Computed values

We ran DFT-r2SCAN on Sr5Si2N6 (space group C2/c) (at 600 kelvin) and found that its frequency below which heat is carried (50%) is 81 cm-1 and its frequency below which heat is carried (90%) is 566 cm-1. When stannite-type Cu2ZnSiS4 (at 300 kelvin) is calculated with DFT-r2SCAN, the frequency below which heat is carried (50%) is 39 cm-1 and the frequency below which heat is carried (90%) is 69 cm-1. We ran DFT-r2SCAN on Sr2BN2Cl (space group Pnma) (at 300 K) and found that its frequency below which heat is carried (50%) is 52 cm-1 and its frequency below which heat is carried (90%) is 131 cm-1. When Mg2ZnSeS2 (space group Cmc21) (at 600 K) is calculated with DFT-r2SCAN, the frequency below which heat is carried (50%) is 45 cm-1 and the frequency below which heat is carried (90%) is 141 cm-1. When Cu2HfTeSeS (space group C2/m) (at 300 kelvin) is calculated with DFT-r2SCAN, the frequency below which heat is carried (50%) is 30 cm-1 and the frequency below which heat is carried (90%) is 71 cm-1. When spinel MgGa2O4 (at 600 kelvin) is calculated with DFT-r2SCAN, the frequency below which heat is carried (50%) is 64 cm-1 and the frequency below which heat is carried (90%) is 164 cm-1. We ran DFT-r2SCAN on HgCd5O6 (space group C2/m) (at 300 K) and found that its frequency below which heat is carried (50%) is 46 cm-1 and its frequency below which heat is carried (90%) is 206 cm-1. When Ca4Se3S (space group P4/mmm) (at 600 kelvin) is calculated with r2SCAN+rVV10, the frequency below which heat is carried (50%) is 72 cm-1 and the frequency below which heat is carried (90%) is 132 cm-1. When CuNb2O6 (space group C2) (at 300 K) is calculated with DFT-r2SCAN, the frequency below which heat is carried (50%) is 70 cm-1 and the frequency below which heat is carried (90%) is 219 cm-1. When BaMg2(AsO4)2 (space group R-3) (at 600 kelvin) is calculated with DFT-r2SCAN, the frequency below which heat is carried (50%) is 82 cm-1 and the frequency below which heat is carried (90%) is 345 cm-1. We ran DFT-r2SCAN on PdP2 (space group C2/c) (at 300 kelvin) and found that its frequency below which heat is carried (50%) is 66 cm-1 and its frequency below which heat is carried (90%) is 153 cm-1. When CdGa4As4Se (space group R3m) (at 600 kelvin) is calculated with DFT-r2SCAN, the frequency below which heat is carried (50%) is 67 cm-1 and the frequency below which heat is carried (90%) is 124 cm-1. When RbHB2P2O9 (space group P2_1/c) (at 600 kelvin) is calculated with DFT-r2SCAN, the frequency below which heat is carried (50%) is 211 cm-1 and the frequency below which heat is carried (90%) is 610 cm-1. We ran r2SCAN+U on Fe2O2(TeO3) (space group P2_1/c) (at 300 kelvin) and found that its frequency below which heat is carried (50%) is 52 cm-1 and its frequency below which heat is carried (90%) is 144 cm-1. We ran DFT-r2SCAN on A15 V3Co (at 600 kelvin) and found that its frequency below which heat is carried (50%) is 168 cm-1 and its frequency below which heat is carried (90%) is 268 cm-1. When SrCaAs2 (space group P-62m) (at 300 kelvin) is calculated with r2SCAN+rVV10, the frequency below which heat is carried (50%) is 47 cm-1 and the frequency below which heat is carried (90%) is 98 cm-1. When RbSr4(BO3)3 (space group Ama2) (at 600 K) is calculated with DFT-r2SCAN, the frequency below which heat is carried (50%) is 43 cm-1 and the frequency below which heat is carried (90%) is 179 cm-1. We ran DFT-r2SCAN on α-Ti (at 600 kelvin) and found that its frequency below which heat is carried (50%) is 154 cm-1 and its frequency below which heat is carried (90%) is 219 cm-1. We ran DFT-r2SCAN on beta-MoGe2 (space group I4/mmm) (at 600 K) and found that its frequency below which heat is carried (50%) is 146 cm-1 and its frequency below which heat is carried (90%) is 206 cm-1. When α-PbO2-type GeO2 (space group Pbcn) (at 300 kelvin) is calculated with DFT-r2SCAN, the frequency below which heat is carried (50%) is 107 cm-1 and the frequency below which heat is carried (90%) is 303 cm-1. We ran r2SCAN+rVV10 on Rb2SeCl6 (space group Fm-3m) (at 300 kelvin) and found that its frequency below which heat is carried (50%) is 42 cm-1 and its frequency below which heat is carried (90%) is 274 cm-1. When Y3GaO6 (space group Cmc21) (at 600 K) is calculated with DFT-r2SCAN, the frequency below which heat is carried (50%) is 67 cm-1 and the frequency below which heat is carried (90%) is 184 cm-1. When Li5TaO5 (space group C2/c) (at 300 kelvin) is calculated with DFT-r2SCAN, the frequency below which heat is carried (50%) is 60 cm-1 and the frequency below which heat is carried (90%) is 198 cm-1. When Sc2Se3 (space group P2_1/m) (at 600 kelvin) is calculated with r2SCAN+rVV10, the frequency below which heat is carried (50%) is 43 cm-1 and the frequency below which heat is carried (90%) is 124 cm-1.